Simulation summary

1. La2Ni3SnGe4 [P-4m2]: r2SCAN reflectance (λ = 450 nm) 49 %, reflectance (λ = 550 nm) 50 %, reflectance (λ = 633 nm) 53 %, reflectance (λ = 650 nm) 53 %
2. Y₄GePSe₂ [P2/m]: r2SCAN reflectance (λ = 450 nm) 29 %, reflectance (λ = 550 nm) 30 %, reflectance (λ = 633 nm) 32 %, reflectance (λ = 650 nm) 32 %
3. BaMg2ZnSi [I4mm]: r2SCAN reflectance (λ = 450 nm) 50 %, reflectance (λ = 550 nm) 53 %, reflectance (λ = 633 nm) 57 %, reflectance (λ = 650 nm) 57 %
4. CeY₃Ru₃ [R3m]: r2SCAN reflectance (λ = 450 nm) 51 %, reflectance (λ = 550 nm) 53 %, reflectance (λ = 633 nm) 54 %, reflectance (λ = 650 nm) 54 %